{"compound": "Ti-terminated Ti₂AlC(0001)/Ir(111) interface", "method": "r2SCAN+rVV10", "vertical distance across the interface [angstrom]": 2.24}